Simulation summary

gas-phase dissociation Pt(CO)2(NCMe) → Pt(CO)2 + MeCN, NCMe: acetonitrile by r2SCAN-D4//ωB97X-D3(BJ) (remark: not checked against measurements) -> bond dissociation energy D_0 0.65 eV
the gas-phase dissociation MgCp2(OH2) → MgCp2 + H2O by B2GP-PLYP-D3(BJ)//ωB97X-D3(BJ) (remark: not checked against measurements) -> bond dissociation energy D_0 0.23 eV
gas-phase dissociation AlMe2(NC4H8) → AlMe2 + NC4H8, ligand: pyrrolidino by B2GP-PLYP-D3(BJ)//ωB97X-D3(BJ) (remark: not checked against measurements) -> bond dissociation energy D_0 4.05 eV
gas-phase dissociation SeMe(NEt2) → SeMe + NEt2 by r2SCAN-D4//ωB97X-D3(BJ) (remark: not checked against measurements) -> bond dissociation energy D_0 1.78 eV
gas-phase dissociation P(NEt2)2(OH) → P(NEt2)(OH) + NEt2 by PBE0-D3(BJ)//ωB97X-D3(BJ) (remark: not checked against measurements) -> bond dissociation energy D_0 2.85 eV
loss of the Me-amd ligand from gas-phase TaCl₄(Me-amd) to give TaCl₄, Me-amd: N,N'-dimethylacetamidinato by B2GP-PLYP-D3(BJ)//ωB97X-D3(BJ) (remark: not checked against measurements) -> bond dissociation energy D_0 4.43 eV
FeF₂(CO)₂ → FeF(CO)₂ + F (gas phase) by CCSD(T)//ωB97X-D3(BJ) (remark: not checked against measurements; a ground state's spin is unsure; spin-contaminated) -> bond dissociation energy D_0 4.80 eV
gas-phase dissociation LaH(NEtMe)2 → La(NEtMe)2 + H by B2GP-PLYP-D3(BJ)//ωB97X-D3(BJ) (remark: not checked against measurements) -> bond dissociation energy D_0 2.83 eV
gas-phase dissociation FeCp(OH) → Fe(OH) + Cp by CCSD(T)//ωB97X-D3(BJ) (remark: not checked against measurements; a ground state's spin is unsure) -> bond dissociation energy D_0 3.82 eV
gas-phase dissociation As(NEtMe)2(OH) → As(NEtMe)(OH) + NEtMe by B2GP-PLYP-D3(BJ)//ωB97X-D3(BJ) (remark: not checked against measurements) -> bond dissociation energy D_0 2.56 eV
gas-phase dissociation BMe3(SMe2) → BMe3 + Me2S by PBE0-D3(BJ)//ωB97X-D3(BJ) (remark: not checked against measurements) -> bond dissociation energy D_0 0.37 eV
gas-phase dissociation Ga(NH2)(NHtBu)2 → Ga(NHtBu)2 + NH2 by B2GP-PLYP-D3(BJ)//ωB97X-D3(BJ) (remark: not checked against measurements) -> bond dissociation energy D_0 3.76 eV
gas-phase dissociation Mo(NtBu)(OH) → Mo(OH) + NtBu by CCSD(T)//ωB97X-D3(BJ) (remark: not checked against measurements; some of this molecule's thresholds have a large triples correction) -> bond dissociation energy D_0 5.20 eV
gas-phase dissociation Pt(OH)(dmap) → Pt(dmap) + OH, dmap: 1-dimethylamino-2-propoxo by B2GP-PLYP-D3(BJ)//ωB97X-D3(BJ) (remark: not checked against measurements) -> bond dissociation energy D_0 4.08 eV
gas-phase dissociation Te(NH2)(NHtBu) → Te(NHtBu) + NH2 by B2GP-PLYP-D3(BJ)//ωB97X-D3(BJ) (remark: not checked against measurements) -> bond dissociation energy D_0 2.18 eV
gas-phase dissociation TiCl3(dmp) → TiCl3 + dmp, dmp: 3-dimethylaminopropyl by PBE0-D3(BJ)//ωB97X-D3(BJ) (remark: not checked against measurements) -> bond dissociation energy D_0 2.67 eV